Simulation summary

DFT (PBEsol) gives CaCo2Si2 (space group I4/mmm, no. 139) a density of states within about 0.2 eV of the Fermi level of 0.421 states/eV per atom.

r²SCAN+rVV10 gives a (100) slab of ScNi2P2 (space group I4/mmm, no. 139) (3.7 Å thick film) a density of states within about 0.2 eV of the Fermi level of 0.799 states/eV per atom.

BLYP predicts that CaIrO3 (space group Cmcm) (remark: doubtful) has a density of states within about 0.2 eV of the Fermi level of 0.586 states/eV per atom and a largest spin moment on one atom of 0.276 μB.

r2SCAN meta-GGA predicts that a thin film exposing the (100) face of Fe5Rh (about 13 Å thick, with osmium in place of the outermost iron) has a density of states within about 0.2 eV of the Fermi level of 0.750 states/eV per atom, a spin polarisation near the Fermi level of -25.13 % and a largest spin moment on one atom of 2.882 μB.

v2-sregTM predicts that a (11-20) slab of V2IrC (space group P63/mmc, no. 194) (7.1 Å thick film) has a density of states within about 0.2 eV of the Fermi level of 0.782 states/eV per atom.

r2SCAN meta-GGA predicts that a (111) slab of YbPb3 (space group Pm-3m, no. 221) (8.3 Å thick film) (remark: doubtful) has a density of states within about 0.2 eV of the Fermi level of 0.781 states/eV per atom.

r²SCAN+rVV10 gives BaAuNiSn2 (space group P4/nmm, no. 129) (remark: doubtful) a density of states within about 0.2 eV of the Fermi level of 0.458 states/eV per atom.

r²SCAN+SOC gives the (10-10) surface of YAlSi (space group P-62m) (6.0 Å film) a density of states within about 0.2 eV of the Fermi level of 0.356 states/eV per atom.

HSE06 hybrid DFT gives a (10-10) slab of Ca4RhAg3 (space group R-3m, no. 166) (5.8 Å thick film) a density of states within about 0.2 eV of the Fermi level of 0.425 states/eV per atom.

DFT (PBEsol) gives the (010) surface of RbKPt2O4 (space group Amm2) (4.7 Å film) a density of states within about 0.2 eV of the Fermi level of 0.513 states/eV per atom.

TM predicts that a (100) film of LaTaGe (about 8 Å thick (on the ordered crystal's own axes)) has a density of states within about 0.2 eV of the Fermi level of 0.862 states/eV per atom.

HSE06 hybrid DFT gives a (11-20) slab of chromium gallium carbide (space group R-3m, no. 166) (4.3 Å thick film) a density of states within about 0.2 eV of the Fermi level of 0.286 states/eV per atom, a spin polarisation near the Fermi level of 23.23 % and a largest spin moment on one atom of 2.517 μB.

r²SCAN+SOC predicts that Hf2ZrN (space group Cmmm) has a density of states within about 0.2 eV of the Fermi level of 0.421 states/eV per atom and a mean Fermi velocity of 4.217 10⁵ m/s.

DFT (PBEsol) gives a (11-20) slab of PtCoGe (space group P3m1, no. 156) (4.0 Å thick film) a density of states within about 0.2 eV of the Fermi level of 0.886 states/eV per atom, a spin polarisation near the Fermi level of -42.99 % and a largest spin moment on one atom of 1.829 μB.

DFT-LDA predicts that SrNiAl2 (space group R-3m) has a density of states within about 0.2 eV of the Fermi level of 0.748 states/eV per atom and a mean Fermi velocity of 4.043 10⁵ m/s.

DFT-LDA predicts that a (100) slab of CaZn3Al (space group I4mm, no. 107) (6.2 Å thick film) has a density of states within about 0.2 eV of the Fermi level of 0.650 states/eV per atom.